tetragonal GeO2, oxygen monovacancy (V_O), charge-neutral | DFT (PBEsol) (remark: a lower structure may have been missed; this charge state may not be the stable one) | vacancy–Ge distance (2 nearest Ge atoms) 1.80 Å | distance from the vacancy to the 3rd nearest Ge atom 2.06 Å | separation between the vacancy site and its nearest O neighbour 2.52 Å